## HfSiO4 (I41/amd), (101) surface, ending in Hf over 2 O
r2SCAN results
specific surface energy: 1.76 J m-2

## BaGe$_{7}$P$_{12}$(02$\bar{2}$1) slab (R$\bar{3}$, no. 148), terminated by half a plane of Ge over P
r2SCAN results
specific surface energy: 0.73 J m-2

## SrCa$_{8}$Sb$_{6}$(11$\bar{2}$3) slab (R$\bar{3}$, no. 148), terminated by 3 Ca over 3 Sb
r2SCAN+rVV10 results
specific surface energy: 0.55 J m-2

## AgBiF4 (P4/mmm), (101) surface, ending in F over F and AgBi
r2SCAN results
specific surface energy: 0.34 J m-2

## CaF2 (Pnma), (100) surface, ending in F over F and 2 Ca
r2SCAN results
specific surface energy: 0.74 J m-2
observed: CaF2 (Fm-3m): surface energy = 0.45 J/m² (experimental)

## KInTe2 (I4/mcm), (211) surface, ending in KIn over Te
r2SCAN+rVV10 results
specific surface energy: 0.37 J m-2

## CaMo$_{6}$S$_{8}$(01$\bar{1}$2) slab (R$\bar{3}$, no. 148), terminated by half a plane of S over Mo
r2SCAN results
specific surface energy: 0.62 J m-2

## Sc$_{4}$AsTe$_{4}$(101) slab (C2/m, no. 12), terminated by Sc$_{4}$AsTe$_{4}$ over Sc$_{4}$AsTe$_{4}$
r2SCAN+rVV10 results
specific surface energy: 0.60 J m-2

## orthorhombic perovskite barium metatitanate(010) slab, terminated by half a plane of O over BaTiO
r2SCAN results
specific surface energy: 1.14 J m-2

## Ca2TiNbO6 (P21/m), (12-1) surface, ending in 4 O over O
r2SCAN results
specific surface energy: 1.29 J m-2

## K$_{6}$CoS$_{4}$(11$\bar{2}$0) slab (P6$_{3}$mc, no. 186), terminated by K over KS
r2SCAN+rVV10 results
specific surface energy: 0.41 J m-2

## ruthenium dinitride(101) slab (Pnnm, no. 58), terminated by N over Ru
r2SCAN results
specific surface energy: 1.19 J m-2

## MnFe$_{4}$Si$_{3}$(010) slab (Amm2, no. 38), terminated by 2 Si over 2 Fe
r2SCAN results
specific surface energy: 2.07 J m-2

## niobium(IV) chloride(100) slab (C2/m, no. 12), terminated by Cl over Cl and 2 Cl
r2SCAN+rVV10 results
specific surface energy: 0.14 J m-2

## YMgCu$_{2}$(10$\bar{1}$1) slab (P6$_{3}$/mmc, no. 194), terminated by half a plane of Mg over Y
r2SCAN results
specific surface energy: 1.34 J m-2

## Hg$_{3}$Bi$_{4}$Sb$_{2}$(011) slab (P$\bar{1}$, no. 2), terminated by half a plane of Hg over Bi$_{2}$Sb, pattern: 1 of 2 that end so
r2SCAN+rVV10 results
specific surface energy: 0.44 J m-2

## Sr2PtIn2 (C2/m), (001) surface, ending in In over Sr
r2SCAN results
specific surface energy: 0.74 J m-2

## Cd$_{4}$BeS$_{5}$(100) slab (I$\bar{4}$, no. 82), terminated by S over Cd and Cd
r2SCAN results
specific surface energy: 0.81 J m-2

## GeAs2Se4 (R-3m), (10-14) surface, ending in Se over As
r2SCAN+rVV10 results
specific surface energy: 0.33 J m-2

## Pt5Se4 (P21/c), (100) surface, ending in Se over Pt
r2SCAN results
specific surface energy: 0.96 J m-2

## YTiSi(101) slab (P4/nmm, no. 129), terminated by Si over Ti
r2SCAN results
specific surface energy: 1.73 J m-2

## tetragonal lead(II) tellurite(110) slab, terminated by half a plane of Pb$_{2}$Te$_{2}$ over 2 O
r2SCAN results
specific surface energy: 0.41 J m-2

## Ca$_{3}$Ga$_{2}$N$_{4}$(100) slab (C2/c, no. 15), terminated by half a plane of Ca over CaN
r2SCAN results
specific surface energy: 1.12 J m-2

## ScAl(BO$_{3}$)$_{2}$(01$\bar{1}$2) slab (R$\bar{3}$, no. 148), terminated by BO over 2 O
r2SCAN results
specific surface energy: 1.30 J m-2